DFT results

Q: What does r2SCAN+SOC give for the (001) surface of LiLaGe2 (Pnma) (21.5 Å film)?
A: The density of states within about 0.2 eV of the Fermi level is 0.232 states/eV per atom.

Task: estimate the HSE12s result for the (11-20) surface of Ag3Cu2Al3 (R3m) (4.2 Å film).
Answer: work function 4.3 eV

Q: What does HISS give for the (11-20) surface of BaOsF6 (R-3) (3.7 Å film)?
A: The electron affinity is 3.8 eV.

Task: estimate the r2SCAN result for RhAuGa3 (C2/m).
Answer: density of states within about 0.2 eV of the Fermi level 0.341 states/eV per atom